Simulation summary

| Crystal | Method | Remark | Thermochemical threshold energy at 0 K [eV] |
|---|---|---|---|
| the gas-phase dissociative electron attachment e⁻ + MnI(CO)3 → Mn(CO)3⁻ + I | r²SCAN-D4//ωB97X-D3(BJ) | not checked against measurements; the double hybrid and the other functionals disagree; a ground state's spin is unsure | 1.43 |
| gas-phase electron–SnCl3(OH) collision process yielding the SnCl2(OH)⁺ fragment ion, a neutral Cl atom and 2 free electrons | r²SCAN-D4//ωB97X-D3(BJ) | not checked against measurements | 12.09 |
| gas-phase DEA pathway from SeH(NCO) to the fragment anion NCO⁻ and its neutral counterpart SeH | PBE0-D3(BJ)//ωB97X-D3(BJ) | not checked against measurements | -0.89 |
| gas-phase dipolar dissociation e⁻ + GaH2(NH3) → GaH2⁻ + NH3⁺ + e⁻ | r²SCAN-D4//ωB97X-D3(BJ) | not checked against measurements | 9.59 |